Simulation summary

Q: What does HSE06 give for neutral V_Co in ZnCo₂Rh₉ (P4/mmm) (supercell size: 48 atoms)?
A: The largest atomic spin magnetic moment is 2.454 Bohr magnetons.